crystal & space group & case & functional & result \\
\hline
cubic MnRbCl3 & - & V_Mn^{0}, 40-atom simulation cell & LDA & computed widest DOS gap near the Fermi level EF 0.841 eV; computed HOMO-LUMO gap 0.000 eV \\
bandylite (H4CuBO4Cl) & - & Al_B, 1 of 4 replaced & PBEsol & computed widest DOS gap near the Fermi level EF 2.916 eV; computed HOMO-LUMO gap 0.397 eV \\
C6NH6Br3 & P21/m & I substituting for Br (site 1 of 3), 1 in 6 & HSE06@PBE & computed widest DOS gap near the Fermi level EF 4.405 eV; computed HOMO-LUMO gap 4.405 eV \\
Sr8BaAs6 & R-3 & As_i^{0}, 30-atom simulation cell & HSE06 & computed widest DOS gap near the Fermi level EF 0.745 eV; computed HOMO-LUMO gap 0.141 eV; total magnetic moment per cell 1 μ_B; largest on-site spin moment 0.238 μ_B \\